Calculated properties

Formula	Theory	Remark	Result
neodymium aluminate (0001) [R-3c]/titanium dioxide (101) [P42/mnm] interface	r²SCAN+rVV10	-	work of separation W_sep 2.12 J/m2; shortest interatomic distance across the interface 1.86 Å; interface dipole -0.607 eV
amorphous SiO1.45N0.36 on top of gallium nitride	r²SCAN	a learned potential made the glass	volumetric mass density of the gate dielectric 2.41 g/cm³; ε_inf (insulator) 2.47